According to LAK on r2SCAN geometries, an O atom (bonded to 2 In and 1 Ga; 2.34 Å from the defect) at interstitial H (charge -1; as H on metal; nearest metals In at 1.8 Å, In at 2.0 Å, Ga at 2.8 Å, In at 3.0 Å and Ga at 3.7 Å) in amorphous oxide of In and Ga in the atomic ratio 3:1 (remark: such values missed their lab check; a learned potential made the glass; usually not the lowest form at this charge) has a quadrupole coupling C_Q of ¹⁷O of 2.80 MHz.

At the r2SCAN level, an O atom (bonded to 2 In, 1 Ga and 1 Zn at 2.00 to 2.29 Å) in amorphous InGaZnO4 (a-InGaZnO4) (defect-free, quenched sample 2) (remark: such values missed their lab check; a learned potential made the glass) shows a quadrupole coupling C_Q of ¹⁷O of 2.31 MHz and a field-gradient asymmetry η of 0.44.